Computed values

With transition-state theory on optB88-vdW//r2SCAN+rVV10, we obtain for the reaction HfCp(NMe2)3 → C11H22HfN3* + H* (by C-H scission; HfCp(NMe2)3 = (cyclopentadienyl)tris(dimethylamido)hafnium) at a full inhibitor layer of 1-octanethiol (bound by OctSH → C8H17S* + ½ H2; 6.1 per nm²), less one molecule per cell, on clean W(110) (supercell area 1.48 nm², p_gas = 10 Pa) (remark: not checked against measurements; from a constrained structure, not a true saddle; the final products' energy is unknown; with estimated vibrations) a lg(r_net / s⁻¹) per site, competing pathways excluded, T = 150 °C of -57.5, a lg(r_net / s⁻¹) per site, competing pathways excluded, T = 250 °C of -47.9 and a lg(r_net / s⁻¹) per site, competing pathways excluded, T = 350 °C of -41.3. Calculations on the reaction O-[C6H12BO2]* + HfCl4 → O-HfCl3* + [C6H12BO2]Cl at a full inhibitor layer of pinacolborane (bound by HBpin + H* → BC6H12O2* + H2; 3.3 per nm²) on a-HfO2 (6.7 OH/nm²) (A = 1.19 nm² per cell) with HSE06-D3(BJ)//r2SCAN+rVV10 (remark: not checked against measurements; a surface atom is drawn up, over an unknown barrier; includes a rearrangement of the surface; one patch of a glass that a learned potential made; other bonds change too) yield a ΔE_rxn (separated reactants → adsorbed products) of -0.10 eV and an E(separated products) − E(separated reactants) of -0.11 eV. Calculations on the reaction O-H* + Ir(MeCp)(chd) → O-Ir(MeCp)(chd·H)* (Ir(MeCp)(chd) = (1,3-cyclohexadiene)(methylcyclopentadienyl)iridium) on amorphous SiO2 with 4.1 OH per nm² (1.45 nm² cell) with ωB97M-V//r2SCAN+rVV10 (remark: not checked against measurements; one patch of a glass that a learned potential made; the slab has a lower form) yield a ΔE_rxn (separated reactants → adsorbed products) of -1.02 eV. With transition-state theory on rev-vdW-DF2//r2SCAN+rVV10, we obtain for the reaction Ru(acac)(CO)2* + H2 → RuH(CO)2* + Hacac on amorphous Al2O3 with 7.2 OH per nm², carrying the product of O-H* + Ru(acac)2(CO)2 → O-Ru(acac)(CO)2* + Hacac (supercell area 2.22 nm², p_gas = 10 Pa) (remark: not checked against measurements; one patch of a glass that a learned potential made; the slab has a lower form) an Arrhenius activation energy of the reaction from the adsorbed state at 250 °C of 0.86 eV, a log k (base 10, k in s⁻¹) for the surface reaction from the adsorbed state at 250 °C of 4.5, a log10 of the rate constant of the reverse reaction in s⁻¹ at 250 °C of 6.1, a −kB d ln k_des/d(1/T) of the gaseous product at 250 °C of 0.77 eV, a decadic logarithm of the rate constant for release of the gaseous product from the surface in s⁻¹ at 250 °C of 11.1 and a log10 γ (γ = reaction probability per collision) at 250 °C of -5.8. With r2SCAN+rVV10, we obtain for the reaction Ru(tmm)(CO)3 → C7H5O3Ru* + H* (by C-H scission; Ru(tmm)(CO)3 = tricarbonyl(trimethylenemethane)ruthenium) at a full inhibitor layer of 1,3-diisopropylimidazol-2-ylidene (bound by IiPr → C9H15N2* + ½ H2; 1.9 per nm²), less one molecule per cell, on bare Ru(0001) (1.57 nm² cell) (remark: not checked against measurements; other bonds change too) an ETS relative to the separated reactants of -3.83 eV, an activation barrier from the adsorbed state of 0.15 eV, an inhibitor-induced shift in transition-state energy (inhibited minus uninhibited surface, each at its best site) of -0.20 eV and a ΔE_rxn (separated reactants → adsorbed products) of -4.61 eV. Calculations on MoCl5 adsorbed on a full inhibitor layer of ethanethiol (bound by EtSH → C2H5S* + ½ H2; 5.0 per nm²) on bare TiN(100) surface (A = 1.78 nm² per cell) with rev-vdW-DF2//r2SCAN+rVV10 (remark: not checked against measurements; its electronic state is in doubt; the adsorbed precursor is ionized, so this holds only at about one per cell) yield a non-dissociative adsorption energy (negative if bound) of -0.77 eV. Calculations on the reaction [C6H5O]* + MoCl5 → Cl* + [C6H5O]MoCl4 at a full inhibitor layer of phenol (bound by phenol → C6H5O* + H*; 1.7 per nm²) on amorphous Si3N4 with 4.3 NH2 and 4.3 NH per nm² (1.16 nm² cell) with r2SCAN+rVV10 (remark: not checked against measurements; its edge-sharing tetrahedra may be unusually reactive; one patch of a glass that a learned potential made; the slab has a lower form) yield a ΔE_rxn (separated reactants → adsorbed products) of -0.98 eV and an E(separated products) − E(separated reactants) of 0.11 eV. With transition-state theory on r2SCAN+rVV10, we obtain for the reaction Ru(tmm)(CO)3 → C7H5O3Ru* + H* (by C-H scission; Ru(tmm)(CO)3 = tricarbonyl(trimethylenemethane)ruthenium) on clean Cu(110) (supercell area 1.08 nm², p_gas = 10 Pa) (remark: this method missed its lab check on sticking probabilities; a higher saddle may lie on the way; the adsorbed molecule has a nearly broken bond; with estimated vibrations) an Arrhenius activation energy of the reaction from the adsorbed state at 250 °C of 1.08 eV, a log10(A / s⁻¹) for the reaction from the adsorbed state at 250 °C of 13.7 and a log k (base 10, k in s⁻¹) for the surface reaction from the adsorbed state at 250 °C of 3.3. Calculations on the reaction C4H9S* + H2 → BuSH + H* at a full inhibitor layer of butanethiol (bound by BuSH → C4H9S* + ½ H2; 5.9 per nm²) on clean Mo(110) (A = 1.54 nm² per cell) with r2SCAN+rVV10 yield a lower bound on the saddle-point imaginary frequency of 566 cm⁻¹ and a zero-point correction to the activation energy measured from the separated reactants of 0.05 eV. With optB88-vdW//r2SCAN+rVV10, we obtain for the reaction O-H* + Ru(PhEt)(Et-chd) → O-Ru(Et-chd)(PhEt·H)* (Ru(PhEt)(Et-chd) = (1-ethyl-1,4-cyclohexadiene)(ethylbenzene)ruthenium) on amorphous MoO3 with 4.1 OH per nm² (a model of molybdenum's native oxide) (1.46 nm² cell) (remark: r2SCAN+rVV10 missed its lab check on barriers; a higher saddle may lie on the way; a lower path may exist; one patch of a glass that a learned potential made) an activation barrier from the adsorbed state of 1.64 eV and an ETS relative to the separated reactants of -0.74 eV.